TASK run on interstitial H near the interface of Si3N4 on the polar faces of GaN, 0.0 Å into the amorphous Si3N4 from interface 2, the N face, (000-1), of GaN against Si3N4, bonded to 1 N at charge +1, bonded to 1 N at charge -1 (remark: one site in one model; shallow levels aren't counted; the defect moves or rebonds away from this site; the H stays a proton, with its electrons on the stack's own atoms) finished: equilibrium trap charge state with the Fermi level at Ev of GaN = 1 e, thermodynamically stable charge state at EF = E_CBM in GaN = -1 e
TASK run on Al2O3/GaN(0001) interface with a nearby nitrogen vacancy, interface 2: N-polar GaN(000-1) against Al2O3, site 6.1 Å into GaN with 4 Ga neighbours (remark: one site in one model; shallow levels aren't counted) finished: equilibrium trap charge state with the Fermi level at Ev of GaN = 3 e, thermodynamically stable charge state at EF = E_CBM in GaN = -1 e
HSE run on N vacancy near the interface of SiO2 on the polar faces of GaN, 1.3 Å into the GaN from its (0001) gallium-face interface with SiO2 (interface 1) (remark: one site in one model; shallow levels aren't counted; the defect moves or rebonds away from this site; includes a wider rearrangement of the stack; its rebonding leaves an atom further out short of a bond) finished: equilibrium trap charge state with the Fermi level at Ev of GaN = 3 e, thermodynamically stable charge state at EF = E_CBM in GaN = -1 e
r²SCAN run on an N vacancy near the interface of pseudomorphic Al0.25Ga0.75N on GaN(0001), 6.0 Å into the Al0.25Ga0.75N from interface 1, the Ga face, (0001), of GaN against Al0.25Ga0.75N, at a site bonded to 1 Al + 3 Ga (remark: one site in one model; shallow levels aren't counted) finished: equilibrium trap charge state with the Fermi level at Ev of GaN = 3 e, thermodynamically stable charge state at EF = E_CBM in GaN = 1 e